First-principles data

[optB88-vdW//r2SCAN+rVV10] a-Si₃N₄ slab terminated by NH₂ (4.3 nm⁻²) and NH (4.3 nm⁻²), (cyclopentadienyl)tris(dimethylamido)hafnium adsorbed on a full inhibitor layer of butyltrihydroxysilane (bound by Si(nBu)(OH)3 + NH2* → SiC4H11O3* + NH3; 3.4 per nm²), less one molecule per cell,, surface cell area 1.16 nm² (remark: not checked against measurements; one patch of a glass that a learned potential made; the reference layer relaxed to a lower form; the slab has a lower form): adsorption energy for molecular (undissociated) adsorption, negative if favourable = -1.55 eV
[r2SCAN+rVV10] GaF3(01-12) with one added GaF3 unit, reaction Ga(acac)2* + F* + Sn(acac)2(g) → Ga(acac)3* + SnF(acac)(g) at the added Ga atom (originally bonded to 6 F), 2.01 nm² cell (remark: not checked against measurements; a state may be metastable; crowded by its periodic images): reaction energy of the ligand's uptake = 0.20 eV
[r2SCAN+rVV10] low-cristobalite SiO₂ (101) facet terminated by single silanols at 4.9/nm², surface O atom (bonded to H and Si, and to Al of the adsorbate; level with the adsorbate-free surface's top heavy atom) beside the adsorbed product of the step O-AlMe(OiPr)* + H2O → O-Al(OH)(OiPr)* + CH4 (earlier: AlMe2(OiPr) monomer binds at O-H and loses Me as CH4), surface coverage 0.61 nm⁻² (remark: the product may have lower forms): oxygen–hydrogen bond length = 0.97 angstrom, oxygen–silicon bond length = 1.68 angstrom, O–Al bond length to the adsorbate = 1.94 angstrom
[PBE0-D3(BJ)] gas-phase reaction GeH3(OiPr) → GeH2 + iPrOH: magnitude of the imaginary frequency at the transition state = 1486 cm⁻¹, length of the Ge-H bond being cleaved at the first-order saddle point = 1.612 angstrom, length of the Ge-O bond being cleaved at the first-order saddle point = 1.994 angstrom, length of the incipient O-H bond at the first-order saddle point = 1.382 angstrom
[PBEsol on HSE06 geometries] anatase TiO₂, V_{Ti} center, charge -1, spin 1/2, about Cs symmetry, nucleus: Ti with 6 O at 1.80 to 2.23 Å, 3.18 Å from the atom with the most spin (remark: this charge is never the stable one; the state is in doubt): ⁴⁷Ti isotropic hyperfine coupling constant = 1.03 MHz, dipolar hyperfine constant T for ⁴⁷Ti (A∥ = a_iso + 2T) = -0.04 MHz, ⁴⁷Ti QCC = 30.9 MHz, site spin magnetisation (Voronoi-cell integration) = -0.004 electrons
[HSE06 (partly with r2SCAN force constants) + T-matrix and Boltzmann transport] wurtzite AlN [P63mc], interstitial O, neutral, 1e20 defects/cm³, averaged over directions (remark: the same calculation in r2SCAN missed its lab check): lattice thermal conductivity κL at 300 K with the defect modeled as a massless force-constant perturbation = 215 W/(m K)
[detailed balance with unit sticking on rev-vdW-DF2] HBr adsorbed on W(110) (remark: this method missed its lab check on binding energies): log10(kd/s⁻¹) for desorption at 200 °C = 10.1, log10(kd/s⁻¹) for desorption at 300 °C = 10.8, log10(kd/s⁻¹) for desorption at 400 °C = 11.3
[r2SCAN ΔSCF] pair of (001) TiN electrodes separated by amorphous HfO₂ and amorphous SiO₂ (stack enriched in O by 1.7 atoms/nm²), O atom (bonded to 1 Ti at 1.96 Å and 2 Hf at 2.00 to 2.13 Å; 2.7 Å from the defect's centre; 1.9 Å into the amorphous HfO2 from the electrode's outer plane) at interstitial F (1.8 Å into the amorphous HfO2 from the electrode's outer plane) in a stack (remark: atoms' shifts narrowly missed their lab check; one small model of the interface; includes a wider rearrangement of the stack): defect-induced shift in the O 1s binding energy of the same atom = -0.37 eV
[ωB97M-V//ωB97X-D3(BJ)] gas-phase ion-pair formation e⁻ + LaMeCl2 → LaCl2⁺ + CH3⁻ + e⁻ (remark: not checked against measurements): thermochemical threshold Eth(0 K) = 8.67 eV
[HSE06] MgAl₂O₄ spinel, C_{Al} center, atoms exchanged with reservoirs of the pure elements (remark: not checked against measurements): ΔHf (EF = E_VBM + Eg/2) = 9.24 eV, lowest-formation-energy charge state at midgap = 1 e, energy of formation for net charge +1 with the electron chemical potential at the VBM = 5.65 eV, energy of formation for net charge 0 with the electron chemical potential at the VBM = 9.96 eV, energy of formation for net charge -1 with the electron chemical potential at the VBM = 14.93 eV
[r2SCAN-D4/SMD//B3LYP-D4 with no outer waters] aqueous conversion of [Y(HO2)2(OH)(H2O)3] (distorted dodecahedral, singlet, ligand bound by 2 O and 2 OH, protonated at coordinated O ×2) to [Y(HO2)2(OH)(H2O)4] (dodecahedral, singlet, ligand bound by 2 O and 1 OH, protonated at O and coordinated O), balanced by liquid water; ligand, in any protonation state: peroxide (remark: not checked against measurements): standard Gibbs energy difference (products − reactants) at 25 °C = 13.0 kJ mol⁻¹
[ωB97M-V//ωB97X-D3(BJ)] gas-phase ion-pair formation e⁻ + Ir(EtCp)(C2H4) → Ir(EtCp)⁻ + C2H4⁺ + e⁻ (remark: not checked against measurements): thermochemical threshold Eth(0 K) = 12.11 eV
[PBEsol on HSE06 geometries] HfSiO₄ [I4₁/amd], V_{Hf} center, charge +1, spin 1/2, about C1 symmetry, nucleus: O with 1 Si at 1.60 Å and 2 Hf at 2.14 to 2.29 Å, 2.76 Å from the atom with the most spin (remark: the state is in doubt): isotropic ¹⁷O HFCC = -1.28 MHz, ¹⁷O dipolar hyperfine coupling T (A∥ = a_iso + 2T) = -7.51 MHz, ¹⁷O NQCC = -2.22 MHz, site spin magnetisation (Voronoi-cell integration) = 0.045 electrons
[rev-vdW-DF2] adsorbed CHC on Co(0001): net charge of the adsorbed species by Bader analysis = -0.83 e, adsorbate-induced work function change, one adsorbate per 0.85 nm² = -0.22 eV, maximum harmonic vibrational wavenumber of the adsorbate = 3034 cm⁻¹
[DD-RSH-CAM + a hydrogenic model with r2SCAN's band mass] zinc-blende InAs [F-43m], C on As's site (remark: spin-orbit coupling matters here, and is left out; this method missed its lab check): (0/-) acceptor level above the valence band = 0.02 eV, (0/-) acceptor level below the conduction band = 0.51 eV
[vdW-DF2] N₂H₄ on p(2×2)-O/Ir(111), 0.25 ML O in fcc hollows, intact molecule, surface coverage 0.98 nm^-2 (remark: not checked against measurements): binding energy to the surface (negative if bound) = -1.36 eV